{"compound": "CsAgCl2", "space_group": "Cmcm", "method": "r2SCAN meta-GGA", "ε_∞": 3.10, "min. optical phonon freq. [cm⁻¹]": 32, "highest zone-centre vibrational frequency including the LO shift [cm⁻¹]": 214, "ν(Ag) for oscillation in unison with its own images [cm⁻¹]": 78}